{"compound": "β-silicon carbide", "system": "point defect O_C, net spin 0 μB at charge +2 and 1 μB at charge +1", "method": "HSE06 hybrid DFT", "remark": "such barriers missed their lab check, and real ones can be far lower", "classical capture barrier from the configuration-coordinate curves (electron capture at charge +2) [eV]": 0.10, "Marcus capture barrier (electron capture at charge +2) [eV]": 0.10}
{"compound": "a-InGaZnO (In:Ga:Zn = 2:3:1)", "system": "O atom (neighbours Ga at 1.80 Å (which has 4 O), In at 2.09 Å (5 O), In at 2.15 Å (5 O); 3.24 Å from the defect) at an O vacancy (charge +2; the missing O was bonded to 2 Ga and 1 Zn; nearest metals Ga at 1.7 Å, Ga at 2.3 Å, Zn at 2.5 Å, Ga at 3.4 Å and Zn at 3.7 Å), 1 eV broadening, energy scale calibrated to ZnO's measured peak", "method": "r²SCAN with half a core hole", "remark": "such values missed their lab check; a learned potential made the glass; includes a lasting rearrangement of the glass", "onset of the O K-edge absorption (where the cross-section reaches 0.25 Mb) [eV]": 531.64, "centroid of the O K-edge absorption (over 528 to 548 eV) [eV]": 538.72, "peak energy of the O K-edge absorption (1st of 4 peaks) [eV]": 533.9, "peak energy of the O K-edge absorption (2nd of 4 peaks) [eV]": 537.0, "peak energy of the O K-edge absorption (3rd of 4 peaks) [eV]": 539.8, "peak energy of the O K-edge absorption (4th of 4 peaks) [eV]": 542.4}